Simulation summary

optB88-vdW predicts that cubic HfCu3 (#221) (on the lattice of VCu3) (remark: without LO-TO splitting) has a highest-frequency Γ mode without LO–TO splitting of 239 cm⁻¹.